Calculated properties

the reaction CoCp(CO)2* → Co(CO)2* + (Cp)* on Si-terminated CoSi2(111) precovered with 6.1 I per nm², 1.49 nm² cell by harmonic transition-state theory on RPBE//rev-vdW-DF2 (remark: the layer rearranges into a higher form than its reference, and a lower one may exist; the search may have missed a lower arrangement of the layer; a lower path may have been missed; only an estimate, as no saddle converged; may be too fast, as any rise to the separated fragments isn't counted; DFT didn't follow the whole path) -> common logarithm of the reaction probability per surface collision from the gas phase at 300 °C, layer blocking not included -38.5
wurtzite AlN, Sr_Al center, μ_tot(q = +1) = 2 μB, μ_tot(q = 0) = 1 μB by DD-r2SCAN + one-dimensional multiphonon theory with HSE06 coupling (remark: from an extrapolated curve; such values missed their lab check badly, and real capture can be far faster) -> hole capture cross section by direct multiphonon emission at 300 K for the defect in charge state 0 1.7e-15 cm²
amorphous InGaZnO4 with 6.9 OH/nm², band of the rock of CH3 bonded to Sn (the higher in wavenumber of 2 such; 3 modes per cell) at the reacting site before the step O-SnMe3* + H2O → O-SnMe2(OH)* + CH4 (earlier: SnMe4 binds at O-H and loses Me as CH4), cell covering 1.2 square nanometres by rev-vdW-DF2 (remark: such values missed their lab check in r2SCAN+rVV10; one small patch, and a learned potential made the glass) -> intensity-weighted harmonic frequency ΣI_iω_i/ΣI_i 774 cm^-1
o-phase Hf0.5Zr0.5O2 MIM stack with TiN(111) as both electrodes, O atom (bonded to 1 Zr at 2.02 Å and 3 Ti at 2.09 to 2.11 Å; 3.0 Å from the defect's centre; 1.1 Å outside the electrode's outer plane that the polarization points towards) at interstitial N (1.4 Å outside the electrode's outer plane that the polarization points towards) in a stack by PBEsol ΔSCF on r2SCAN geometries (remark: atoms' shifts narrowly missed their lab check; one small model of the interface; the stack's own moments are left out; the oxide's binding energies are probably too high) -> O 1s BE (vs. EF, calibrated to one measured line) 531.28 eV
Si dangling bond (backed by three O) with added F near the interface of SiO2 on Si(001) under 1.5% biaxial tension, a-SiO2 side of interface 2, d = 3.6 Å by HSE06 (remark: one site in one model; the site was built around H, so may be tight; a lower structure may be missing; not checked against measurements) -> energy of the passivation reaction with respect to free F2 molecules, for a Fermi level at the center of the Si bandgap (negative values exothermic) -6.16 eV, defect passivation energy with HF as the reactant and 1/2 H2 as the byproduct (Fermi energy at the center of the silicon bandgap, negative if exothermic) -3.25 eV
amorphous In-Ga-Zn-O (In:Ga:Zn = 3:2:1), O atom (bonded to 3 In and 1 Zn; 3.44 Å from the defect) at interstitial H (charge +1; as a hydroxyl; nearest metals Zn at 2.4 Å, In at 2.6 Å, Zn at 2.8 Å, Ga at 3.2 Å and Ga at 3.4 Å) by r2SCAN (remark: such values missed their lab check; a learned potential made the glass) -> ¹⁷O QCC (C_Q) 3.31 MHz, electric field gradient asymmetry parameter 0.50
RuSi in Pm-3m, #221, solute Sc atoms, Δμi ≤ 0 and vacancy E_f ≥ 0 as the only bounds on the rich limits, no limits from other compounds by PBEsol on r2SCAN geometries (remark: the same calculation in r2SCAN missed its lab check) -> activation energy for Si-vacancy-mediated diffusion at equilibrium under Ru-rich conditions, referenced to the most stable site 3.36 eV, equilibrium activation energy for diffusion by the Si vacancy mechanism, relative to its most stable site (Si-rich limit) 4.28 eV
fluorinated β-Ga2O3(010) with 2.9 terminal F and 8.7 μ-F per nm², etch step HCl(g) → Cl (on 1 Ga) + H (on 1 O) (HCl splitting its H-Cl bond, starting over Ga and O), computational cell spanning 1.37 nm² in the surface plane by r2SCAN+rVV10 (remark: the surface is metastable, as it has a lower form) -> chlorine–hydrogen separation in the transition state for the bond that breaks 1.45 Å, lower limit of the transition-state imaginary vibrational frequency 563 cm^-1